Computed values

Ge(100)-(2×1), with one OH and one H on each dimer, and every OH on the same side of the row, band of the Ge-O stretch of OH bonded to Ge (2 modes per cell) at the reacting site after the step O-H* + SiMe3(NMe2) → O-SiMe3* + HNMe2, 1.3 nm² cell by r2SCAN+rVV10 (remark: the product may have lower forms) => harmonic wavenumber (intensity-weighted mean) 656 cm-1, harmonic wavenumber with D in place of H 646 cm-1
otherwise H-covered Si(001)-2×1, band of the umbrella of SiH3 bonded to Ge (one mode per cell) at the reacting site after the step SiH3Cl(g) → SiH3* + Cl* (at neighbouring atoms of two dimers in one row (bare Ge and bare Ge)), 2.4 nm² cell by rev-vdW-DF2 (remark: the product may have lower forms) => harmonic wavenumber 822 cm-1
gaseous IrHCl2⁺, quartet, cation of: dichlorohydridoiridium by ωB97X-D3(BJ) => harmonic wavenumber (mode 1 of 6 in ascending order) 50 cm-1, harmonic wavenumber (mode 2 of 6 in ascending order) 103 cm-1, harmonic wavenumber (mode 3 of 6 in ascending order) 467 cm-1, harmonic wavenumber (mode 4 of 6 in ascending order) 489 cm-1, harmonic wavenumber (mode 5 of 6 in ascending order) 642 cm-1, harmonic wavenumber (mode 6 of 6 in ascending order) 2418 cm-1
wurtzite ZnO (space group P6$_3$mc, No. 186), $\mathrm{Li_{Zn}}$–$\mathrm{H_{i}}$, charge 0, C3v symmetry, local vibrational mode: the 3rd highest of 5, shared by the defect's Li and H, 2-fold degenerate by RPBE at r2SCAN's lattice (remark: its lab check passed, but had no case like this; may lie within the host's longitudinal optical band) => harmonic wavenumber 624 cm-1
monoclinic HfO$_2$, $\mathrm{In_{Hf}}$–$\mathrm{N_{O}}$, charge +3, at a 3-fold site of O, C1 symmetry, local vibrational mode: the highest of 2 by HSE06 at r2SCAN's lattice (remark: its lab check passed, but had no case like this) => harmonic wavenumber 1192 cm-1
α-quartz SiO2 (space group P3221), P on Si's site next to interstitial O, charge +1, C1 symmetry, local vibrational mode: the highest of 2, shared by the defect's P and O, in a phonon gap by HSE06 at r2SCAN's lattice (remark: its lab check passed, but had no case like this) => harmonic wavenumber 1085 cm-1
rutile SnO2 (space group P42/mnm), interstitial O, charge +1, C1 but nearly C2 symmetry, local vibrational mode: the 2nd highest of 2, in a phonon gap by HSE06 at r2SCAN's lattice (remark: its lab check passed, but had no case like this) => harmonic wavenumber 422 cm-1
TiN(111), with a full layer of O in the places of the next N, band of the symmetric Ti-O stretch of O bonded to three Ti (mixed with the motion of the slab's own bonds; the 2nd highest in wavenumber of 3 such; 11 modes per cell), cell area 0.9 nm² by r2SCAN+rVV10 (remark: such values missed their lab check in r2SCAN+rVV10; an idealized termination) => harmonic wavenumber (intensity-weighted mean) 547 cm-1
alpha-GaN, $\mathrm{Ge_{Ga}}$–$\mathrm{O_{N}}$, charge 0, Cs symmetry, local vibrational mode: the only one, in a phonon gap by RPBE at r2SCAN's lattice (remark: its lab check passed, but had no case like this) => harmonic wavenumber 345 cm-1
hydroxylated α-Al$_2$O$_3$(0001) surface with 15.3 bridging OH groups per nm², band of the O-H stretch of OH bonded to two Al (the higher in wavenumber of 2 such; 3 modes per cell) at the reacting site before the step O-H* + MoCl5 → O-MoCl4* + HCl, cell area 1.4 nm² by r2SCAN+rVV10 (remark: such values missed their lab check in r2SCAN+rVV10) => harmonic wavenumber (intensity-weighted mean) 3864 cm-1, anharmonic wavenumber (Morse estimate) 3677 cm-1, harmonic wavenumber with D in place of H 2813 cm-1
cubic Y$_2$O$_3$, $\mathrm{Al_{Y}}$–$\mathrm{Zr_{Y}}$, charge -1, C1 symmetry, local vibrational mode: the only one found about its light atoms, mainly a stretch of O-Al by r²SCAN (remark: its lab check passed, but had no case like this; the structure may be metastable in r2SCAN) => harmonic wavenumber 659 cm-1, harmonic wavenumber (¹⁸O in place of ¹⁶O at an O 1.82 Å from the defect's Al) 643 cm-1
4H-SiC (space group P63mc), O on C's site next to interstitial H, 4H polytype, charge -1, C1 symmetry, local vibrational mode: the highest of 4 by r²SCAN => harmonic wavenumber 1893 cm-1, harmonic wavenumber (D in place of the defect's H) 1358 cm-1